Computed values

[revTPSS] intermetallic Zr₂FeCo₃ (No. 166): net moment = 0.52 μB/atom
[r2SCAN meta-GGA] praseodymium chromium boride PrCrB₄ (No. 55) (remark: 4f moments left out): net moment = 0.00 μB/atom
[r2SCAN meta-GGA] hafnium gallium carbide Hf₅Ga₂C₃ (No. 166): net moment = 0.00 μB/atom
[r2SCAN meta-GGA] intermetallic Fe₂Ni (No. 63): net moment = 2.19 μB/atom
[r2SCAN meta-GGA] dithallium tritelluride (Tl₂Te₃) (No. 15): net moment = 0.00 μB/atom
[rev-vdW-DF2] ordered AgI₁.₅Br₀.₅ (No. 11): net moment = 0.00 μB/atom
[r2SCAN meta-GGA] TiVGaC (P63mc): net moment = 0.00 μB/atom
[r2SCANh] Ga₂GeO₅ (No. 58): net moment = 0.00 μB/atom
[r2SCAN+rVV10] K₆CuSi₂O₈ (No. 2): net moment = 0.00 μB/atom
[r2SCAN meta-GGA] thallium niobium oxide TlNbO₄ (No. 13): net moment = 0.00 μB/atom
[r2SCAN+U] magnesium nickel oxide Mg₃NiO₄ (No. 139): net moment = 0.00 μB/atom
[r2SCAN meta-GGA] TlSr2IrO6 (P-1): net moment = 0.00 μB/atom
[r2SCAN meta-GGA] yttrium indium selenide YIn₃Se₆ (No. 146): net moment = 0.00 μB/atom
[r2SCAN meta-GGA] calcium pyrotantalate (Ca₂Ta₂O₇) (No. 227): net moment = 0.00 μB/atom
[r2SCAN meta-GGA] Zn5SeS4 (I-4m2): net moment = 0.00 μB/atom
[r2SCAN+rVV10] Sr6ZrO8 (Fm-3m): net moment = 0.00 μB/atom
[r2SCAN meta-GGA] Sc₂NCl (No. 166): net moment = 0.00 μB/atom
[r2SCAN meta-GGA] BaW₂TeO₉ (No. 4): net moment = 0.00 μB/atom
[r2SCAN meta-GGA] sodium copper titanium sulfide NaCuTiS₃ (No. 62): net moment = 0.00 μB/atom
[r2SCAN+rVV10] beta-BaZn2As2 (I4/mmm): net moment = 0.00 μB/atom
[r2SCAN meta-GGA] Sc2OS2 (C2/m): net moment = 0.00 μB/atom
[r2SCAN meta-GGA] Cs2B6H6 (Fm-3m): net moment = 0.00 μB/atom
[r2SCAN meta-GGA] lithium calcium phosphate (LiCaPO₄) (No. 169): net moment = 0.00 μB/atom
[r2SCAN meta-GGA] Li5Ti3S8 (R-3m) (remark: the magnetic order is undecided): net moment = 0.06 μB/atom